Simulation summary

HSE06 on r2SCAN geometries gives an In atom (bonded to 5 O; to 4 O without the defect; 2.82 Å from the defect) at an O vacancy holding one H (charge +1; as H on metal; the missing O was bonded to 2 In and 2 Zn; nearest metals Zn at 1.7 Å, In at 2.3 Å, Zn at 2.4 Å, In at 2.8 Å and Zn at 4.3 Å) in amorphous InGaZnO4 of low density (5.24 g/cm³) (remark: such values missed their lab check, which had only other elements; a learned potential made the glass; includes a lasting rearrangement of the glass; the sign means little, as η is near 1) a ¹¹⁵In NQCC (C_Q) of 247 MHz.